DFT results

GGA-PBE predicts that InAlBi2 [R-3m] has a calculated density of 7.951 g/cm³, a mean nearest-neighbour distance of 3.020 Å, a unit-cell parameter a of 4.265 Å, a c of 22.26 Å and an average distance from the Bi site to its 6 nearest neighbors of 3.089 Å.
GGA-PBEsol predicts that B20 MnSi [#198] ((001) in-plane biaxial strain of -1.6%) has a calculated density of 6.257 g/cm³, a mean nearest-neighbour distance of 2.253 Å, a minimum distance from Mn to its nearest neighbors of 2.253 Å, a maximum first-shell bond length around manganese of 2.762 Å and a perpendicular strain ε_⊥ along the (001) normal of 1.001 %. In the lab, unstrained MnSi (P213) shows a density of 5.9 g/cm³ (given as specific gravity).
GGA-PBEsol predicts that PbSi2C2Sn [#44] has a calculated density of 6.258 g/cm³, a mean nearest-neighbour distance of 2.079 Å, a unit-cell parameter a of 3.088 Å, a b of 3.249 Å, a c of 21.48 Å and an average distance from the Pb site to its 2 nearest neighbors of 2.873 Å.
r²SCAN predicts that Cd2GeSiO6 [#146] has a calculated density of 6.465 g/cm³, a mean nearest-neighbour distance of 1.891 Å, a unit-cell parameter a of 5.000 Å, a c of 15.01 Å and an average distance from the Cd site to its 3 nearest neighbors of 2.185 Å.
GGA-PBEsol gives LiCrPO4 [I-4] a calculated density of 3.103 g/cm³, a mean nearest-neighbour distance of 1.684 Å, a unit-cell parameter a of 5.120 Å, a c of 6.283 Å and an average distance from the Cr site to its 4 nearest neighbors of 2.020 Å.
PBE+D3(BJ) gives In2SeS [#187] (P-6m2 ordering, 0% unlike pairs) a calculated density of 5.072 g/cm³, a mean nearest-neighbour distance of 2.598 Å, a unit-cell parameter a of 3.957 Å and a c of 32.91 Å.
GGA-PBE predicts that Sr3HfSn2O9 [#123] has a calculated density of 6.508 g/cm³, a mean nearest-neighbour distance of 2.226 Å, a unit-cell parameter a of 4.128 Å, a c of 12.32 Å and an average distance from the Sn site to its 6 nearest neighbors of 2.059 Å.
GGA-PBEsol gives Ta3Pt3Ge2Si [#174] a calculated density of 15.41 g/cm³, a mean nearest-neighbour distance of 2.491 Å, a unit-cell parameter a of 6.458 Å, a c of 3.881 Å and an average distance from the Pt site to its 12 nearest neighbors of 2.815 Å.